DFT results

Within rev-vdW-DF2, CCC adsorbed on Ru(10-15) precovered with 14.8 O per nm² (1.35 nm² cell) (remark: this method missed its lab check on clean surfaces; the layer rearranges into a higher form than its reference, and a lower one may exist; the search may have missed a lower arrangement of the layer) is found to have a reaction energy of formation from gaseous CH4 and gaseous H2 of 7.69 eV and a change in adsorbate binding energy from the clean surface (positive = weakened, negative = strengthened) of 3.82 eV. Within RPBE//rev-vdW-DF2, Al(acac)(CH3) adsorbed on Al/Sc-terminated Al3Sc(111) (acac: acetylacetonate) (remark: the same calculation in rev-vdW-DF2 missed its lab check; some starts fell apart, so it may be short-lived) is found to have a formation energy relative to Al(s), CH4(g), H2O(g) and H2(g) of 5.47 eV. Within r2SCAN, oxygen interstitial (O_i) in a-In-Ga-Zn-O with In:Ga:Zn = 1:2:1 (at a site where it rests at charge 0 as a peroxide ion, with O bonded to Zn at 2.04 Å, Zn at 2.04 Å, Zn at 2.05 Å, and O bonded to Ga at 2.01 Å, In at 2.20 Å, Fermi level at the conduction band minimum, against ½O2) (remark: a learned potential made the glass; not checked against measurements, and a related check on crystals missed; one site in one model) is found to have a formation energy at charge 0 of 0.61 eV. CH2CC_ads on molybdenum (111) was studied in optB88-vdW//rev-vdW-DF2 (remark: the same calculation in rev-vdW-DF2 missed its lab check), where its reaction energy of formation from gaseous CH4 and gaseous H2 equals 2.20 eV.